Computed values

With r2SCAN+rVV10, we obtain for Ba3Al2As4 (barium aluminum arsenide) [No. 62] (at a temperature of 300 K) a lattice thermal conductivity within one 100 nm grain (a) of 0.76 W/(m K), a lattice thermal conductivity within one 100 nm grain (b) of 0.97 W/(m K) and a lattice thermal conductivity within one 100 nm grain (c) of 0.81 W/(m K).

Calculations on Cu4PtO5 (copper platinum oxide) [No. 10] with r²SCAN yield a mean phonon frequency (Cu) of 214 cm-1, a mean phonon frequency (Pt) of 156 cm-1 and a mean phonon frequency (O) of 470 cm-1.